formula, case, theory, remark, "average ICOHP(N–Si) (added N bound to 3 Si, one or more of which sit over 0.6 Å above it) [eV]", "average ICOBI(N–Si) (added N bound to 3 Si, one or more of which sit over 0.6 Å above it)"
"N-adsorbed Si(100) (θ = 1.7 N/nm², clean starting surface: p(2×2), buckled dimers)", surface unit cell of 1.18 nm², r²SCAN+rVV10, "a rebuilt layer, which a real surface needn't reach; from a provisional projection", -7.32, 0.85